Simulation summary

r2SCAN+U with independent particles and r2SCAN+U's gap gives pseudobrookite-type CoTi2O5 a spread of the absorption onset energy E_onset between polarisations of 0.06 eV, an ε_∞ (IPA) of 5.33, an absorption coefficient at 589 nm of 0.00 per μm and a theoretical maximum solar cell efficiency for a film 50 nm thick of 2.4 %.

r2SCAN+U with independent particles and r2SCAN+U's gap predicts that the sodium copper iron oxide Na3Cu2FeO6 in C2/m has a spread of the absorption onset energy E_onset between polarisations of 0.89 eV, an ε_∞ (IPA) of 12.20, an absorption coefficient at 589 nm of 9.19 per μm and a theoretical maximum solar cell efficiency for a film 30 nm thick of 0.031 %.

r2SCAN with independent particles and HSE06's gap predicts that gamma-Ag2WO4 (gap: HSE06, wavelength: 589, thickness: 500) has a spread of the absorption onset energy E_onset between polarisations of 0.00 eV, an absorption coefficient at 589 nm of 0.00 per μm, a theoretical maximum solar cell efficiency for a film 500 nm thick of 0.0 %, an ε_∞ (IPA) of 4.13 and a V_d of 30.5.

r2SCAN with independent particles and HSE06's gap gives Bi3 Sb1 Te6 in P2_1/m a spread of the absorption onset energy E_onset between polarisations of 0.16 eV, an ε_∞ (IPA) of 18.82, a theoretical maximum solar cell efficiency for a film 500 nm thick of 26.7 % and an absorption coefficient at 589 nm of 46.15 per μm.